At the DFT (r2SCAN) level, Ti$_{2}$Cu$_{2}$Zn [Cmmm] (remark: metallic, and in good metals electrons carry most of the heat) shows a K/G of 2.43, a longitudinal acoustic velocity of 5.45 km s⁻¹, a transverse elastic wave velocity v$_{t}$ of 2.81 km s⁻¹, an average elastic wave velocity v$_{m}$ of 3.15 km s⁻¹, a Debye characteristic temperature of 391 K and a minimal lattice thermal conductivity (k$_{min}$) of 1.1 W/mK.
At the DFT (r2SCAN) level, SrLaAu [Cmcm] (remark: metallic, and in good metals electrons carry most of the heat) shows a K/G of 2.15, a longitudinal acoustic velocity of 2.64 km s⁻¹, a transverse elastic wave velocity v$_{t}$ of 1.41 km s⁻¹, an average elastic wave velocity v$_{m}$ of 1.58 km s⁻¹, a Debye characteristic temperature of 148 K and a minimal lattice thermal conductivity (k$_{min}$) of 0.30 W/mK.
At the DFT (r2SCAN) level, Ni$_{2}$Cu$_{3}$In [P6/mmm] (remark: metallic, and in good metals electrons carry most of the heat) shows a K/G of 2.54, a longitudinal acoustic velocity of 5.06 km s⁻¹, a transverse elastic wave velocity v$_{t}$ of 2.57 km s⁻¹, an average elastic wave velocity v$_{m}$ of 2.88 km s⁻¹, a Debye characteristic temperature of 363 K and a minimal lattice thermal conductivity (k$_{min}$) of 1.0 W/mK.
According to r2SCAN+rVV10, NaLi2TaSe4 [P-42m] has a K/G of 2.76, a longitudinal acoustic velocity of 2.11 km s⁻¹, a transverse elastic wave velocity v$_{t}$ of 1.04 km s⁻¹, an average elastic wave velocity v$_{m}$ of 1.17 km s⁻¹, a Debye characteristic temperature of 108 K and a minimal lattice thermal conductivity (k$_{min}$) of 0.22 W/mK.
According to DFT (r2SCAN), Cs$_{2}$ZrW$_{3}$O$_{12}$ [C2] has a K/G of 1.78, a longitudinal acoustic velocity of 5.05 km s⁻¹, a transverse elastic wave velocity v$_{t}$ of 2.86 km s⁻¹, an average elastic wave velocity v$_{m}$ of 3.19 km s⁻¹, a Debye characteristic temperature of 376 K and a minimal lattice thermal conductivity (k$_{min}$) of 0.94 W/mK.
At the DFT (r2SCAN) level, AgCu$_{2}$AlSe$_{4}$ [I$\bar{4}$2m] (remark: metallic, and in good metals electrons carry most of the heat) shows a K/G of 6.02, a longitudinal acoustic velocity of 3.91 km s⁻¹, a transverse elastic wave velocity v$_{t}$ of 1.44 km s⁻¹, an average elastic wave velocity v$_{m}$ of 1.64 km s⁻¹, a Debye characteristic temperature of 173 K and a minimal lattice thermal conductivity (k$_{min}$) of 0.48 W/mK.
At the DFT (r2SCAN) level, Fe3GaSi2 [P6/mmm] (remark: metallic, and in good metals electrons carry most of the heat) shows a K/G of 1.54, a longitudinal acoustic velocity of 6.83 km s⁻¹, a transverse elastic wave velocity v$_{t}$ of 4.03 km s⁻¹, an average elastic wave velocity v$_{m}$ of 4.46 km s⁻¹, a Debye characteristic temperature of 558 K and a minimal lattice thermal conductivity (k$_{min}$) of 1.5 W/mK.
According to r2SCAN+rVV10, Sr2Sb [I4/mmm] (remark: metallic, and in good metals electrons carry most of the heat) has a K/G of 1.35, a longitudinal acoustic velocity of 3.73 km s⁻¹, a transverse elastic wave velocity v$_{t}$ of 2.28 km s⁻¹, an average elastic wave velocity v$_{m}$ of 2.51 km s⁻¹, a Debye characteristic temperature of 224 K and a minimal lattice thermal conductivity (k$_{min}$) of 0.41 W/mK.
According to DFT (r2SCAN), La4PdCu [P4/mcc] (remark: metallic, and in good metals electrons carry most of the heat) has a K/G of 4.24, a longitudinal acoustic velocity of 2.88 km s⁻¹, a transverse elastic wave velocity v$_{t}$ of 1.22 km s⁻¹, an average elastic wave velocity v$_{m}$ of 1.38 km s⁻¹, a Debye characteristic temperature of 133 K and a minimal lattice thermal conductivity (k$_{min}$) of 0.31 W/mK.
At the r2SCAN+rVV10 level, La$_{4}$SnSbTe$_{2}$ [P2/m] (remark: metallic, and in good metals electrons carry most of the heat) shows a K/G of 1.79, a longitudinal acoustic velocity of 3.93 km s⁻¹, a transverse elastic wave velocity v$_{t}$ of 2.22 km s⁻¹, an average elastic wave velocity v$_{m}$ of 2.47 km s⁻¹, a Debye characteristic temperature of 226 K and a minimal lattice thermal conductivity (k$_{min}$) of 0.44 W/mK.
According to DFT (r2SCAN), Ca$_{6}$Mg$_{5}$Ga [Immm] (remark: metallic, and in good metals electrons carry most of the heat) has a K/G of 1.67, a longitudinal acoustic velocity of 5.06 km s⁻¹, a transverse elastic wave velocity v$_{t}$ of 2.92 km s⁻¹, an average elastic wave velocity v$_{m}$ of 3.24 km s⁻¹, a Debye characteristic temperature of 311 K and a minimal lattice thermal conductivity (k$_{min}$) of 0.63 W/mK.
At the DFT (r2SCAN) level, Ag$_{2}$F$_{3}$ [C2/c] shows a K/G of 4.35, a longitudinal acoustic velocity of 3.35 km s⁻¹, a transverse elastic wave velocity v$_{t}$ of 1.40 km s⁻¹, an average elastic wave velocity v$_{m}$ of 1.59 km s⁻¹, a Debye characteristic temperature of 193 K and a minimal lattice thermal conductivity (k$_{min}$) of 0.57 W/mK.